Computed values

pyrite-type CdS2, V_{Cd} defect, at the chemical potential limit most favorable to the defect by r²SCAN with HSE06 band edges (remark: further charges may be stable) -> formation energy (charge -2, Fermi level at VBM) 1.91 eV
monoclinic PdTiTe4 (P2/m, No. 10) by r²SCAN+rVV10 -> formation enthalpy -0.51 eV/atom
trigonal Sr2Bi2Se5(0001) slab (P-3m1, No. 164), terminated by Se over Bi, from the bulk band edges by HSE06 -> electron affinity χ 4.90 eV
triclinic FeTiO3(001) slab (P1, No. 1), terminated by Fe over 3 O, from the bulk band edges by r²SCAN+U -> electron affinity χ 2.92 eV
WxV1−xS2 (x = 0.75) (R3m, No. 160), random solid solution by r²SCAN+rVV10 -> mixing enthalpy 12.1 meV atom⁻¹, mixing enthalpy interaction parameter 0.194 eV per shared site, mass density 6.69 g/cm3, relative excess volume V^E/V_Vegard -1.3 %
tetragonal ZrIn3 (I4/mmm, No. 139), V_{Zr}^0 defect, Zr-rich limit by r2SCAN -> defect formation energy 1.40 eV
trigonal Sc4In2O9 (P-3c1, No. 165), V_{Sc} defect, 4d (1/3, 2/3, z) with z = 0.31, growth limit where the defect's ΔHf is lowest by r²SCAN with HSE06 band edges -> formation energy with the Fermi level at midgap 2.31 eV
Ag3TaS4 (P-43m), interstitial H by DD-RSH-CAM -> (+1/-1) level relative to the valence band maximum 2.13 eV, (+1/-1) level's depth below the conduction band minimum 1.59 eV